According to DFT (r2SCAN), MgVBe₂ (Pmm2, no. 25) has a density of 2.94 g cm⁻³, an energy relative to the most stable decomposition products of 178 meV per atom, an E_coh per atom of 3.50 eV/atom and a N(EF) of 0.42 per eV per atom.